Task: estimate the r²SCAN-D4//ωB97X-D3(BJ) result for the gas-phase dissociative ionization e⁻ + BMe2(NMe2) → BMe2 + NMe2⁺ + 2 e⁻ (remark: not checked against measurements; a ground state's spin is unsure; the ion is taken intact, though it has a lower isomer).
Answer: thermodynamic threshold energy at 0 K 13.49 eV

Q: What does HSE06 give for a Si dangling bond (backed by three O) with added OH near the interface of nitrided SiO2 on Si(001) (5.9 Å into the amorphous SiO2 from interface 1) (remark: one site in one model; the site was built around H, so may be tight; a lower structure may be missing; not checked against measurements)?
A: The passivation reaction energy (negative if exothermic) exchanging atoms with O2 molecules and H2 molecules (Fermi level at mid-gap of Si) is -5.15 eV and the energy change on passivation by H₂O, giving off 1/2 H₂, with the Fermi level at the centre of the silicon band gap (negative if energy is released) is -2.53 eV.

Q: What does ωB97M-V/SMD//B3LYP-D4 give for the third intermediate in the aqueous cleavage of the Ge-O bond of Ge(OH)3-OGe(OH)3 (a cluster model of GeO2) by acid hydrolysis with H3O⁺ (3 further explicit waters, etchant at 1 mol/L, associative path; at this point: adduct)?
A: The WBI(Ge–O_leaving) is 0.32, the central Ge atomic charge (IAO) is 1.75 e and the leaving-oxygen IAO charge is -0.80 e.

Task: estimate the HSE06 on r²SCAN geometries result for a Zn atom (neighbours O at 1.83, 1.86 and 2.00 Å; nearest metal Ga at 3.02 Å; 4.0 Å from the defect) at an O vacancy (charge +1; the missing O was bonded to 1 Ga and 2 Zn; nearest metals Ga at 1.6 Å, Zn at 2.0 Å, Zn at 2.4 Å, Ga at 2.7 Å and Ga at 2.7 Å) in a-InGaZnO₄ obtained at a quenching rate of 270 K ps⁻¹ (remark: a learned potential made the glass; this form is never the stable one in HSE06).
Answer: local s spin magnetization inside the PAW sphere 0.005 electrons, p-projected spin density integrated over the atomic PAW sphere 0.002 electrons and d-projected spin population within the atomic PAW sphere 0.000 electrons

Task: estimate the LAK with a full core hole on r²SCAN geometries result for an O atom (neighbours Zn at 1.94 Å (which has 4 O), In at 2.01 Å (5 O), In at 2.10 Å (6 O), Zn at 2.19 Å (4 O); 2.2 Å from the defect) at an O vacancy (charge +2; the missing O was bonded to 2 In, 1 Ga and 1 Zn; nearest metals Zn at 2.1 Å, In at 2.4 Å, Ga at 2.5 Å, In at 2.7 Å and Zn at 3.3 Å) in amorphous mixed oxide of indium, gallium and zinc in the atomic proportions 3:1:1 (1 eV broadening, energy scale calibrated to ZnO's measured peak) (remark: such values missed their lab check; a learned potential made the glass; includes a lasting rearrangement of the glass).
Answer: O K-edge absorption threshold (taken at a cross-section of 0.25 Mb) 531.65 eV, spectral centroid Ec of the oxygen K-edge absorption in the range 528 to 548 eV 538.64 eV, O K-edge XAS peak position (1st of 4 peaks) 533.6 eV, hν at the 2nd of 4 O K-edge absorption maxima 536.0 eV, E_peak (O K-edge absorption, peak 3 of 4) 540.4 eV and position of the 4th of 4 absorption peaks at the O K edge 545.1 eV

Task: estimate the HSE06 + Boltzmann transport with a constant mean free path result for Chevrel-phase TlMo₆Se₈ (r2SCAN structure) (remark: the same calculation in r2SCAN missed its lab check).
Answer: single-band carrier concentration at 295 K from the absolute value of the mean RH 1.00 ×10²² cm⁻³ and μH/λ at 295 K (mean free path λ in nm) 1.21 cm²/Vs

Q: What does optB86b-vdW on r²SCAN geometries give for Au on W's site in WN in Pm-3m (rich limits set by the pure elements or spontaneous vacancies, ignoring other compounds) (remark: not checked against measurements)?
A: The defect formation energy of dissolved Au, W-rich chemical potentials, bulk Au reference is 5.10 eV and the defect formation energy of dissolved Au, N-rich chemical potentials, bulk Au reference is 4.02 eV.

Task: estimate the scalar-relativistic CCSD(T) result for the isolated neutral I–Re diatomic system (lowest electronic state found, relative to the separate atoms) (remark: not checked against measurements).
Answer: interaction energy at a separation of 0.5 Å 4245.7 eV, interaction energy at a separation of 0.6 Å 2347.1 eV, interaction energy at a separation of 0.7 Å 1354.0 eV, interaction energy at a separation of 0.8 Å 806.0 eV, interaction energy at a separation of 0.9 Å 501.2 eV and interaction energy at a separation of 1 Å 321.7 eV